[r2SCAN+rVV10] BaBiSe3 in P212121: a-axis electron effective mass = 0.32 m_0, electron effective mass me* along the c direction = 0.75 m_0, electron effective mass along [010] = 5.8 m_0
[r2SCAN+rVV10] Li4 Mn1 Se7 Sn2 in Cc, monoclinic: elastic stiffness constant C11 = 55.0 GPa, elastic stiffness constant C12 = 23.5 GPa, elastic stiffness constant C13 = 28.7 GPa, elastic stiffness constant C22 = 46.6 GPa, elastic stiffness constant C23 = 23.0 GPa, elastic stiffness constant C33 = 49.1 GPa
[r2SCAN+rVV10] NaNpBr5 in C2/c: electron effective mass = 16.00 m_0
[r2SCAN] Ag5 Ge1 Mg6 in P2/m, monoclinic: mean net atomic charge of Mg from Bader analysis = 1.56 e, mean net atomic charge of Ag from Bader analysis = -1.51 e, mean net atomic charge of Ge from Bader analysis = -1.79 e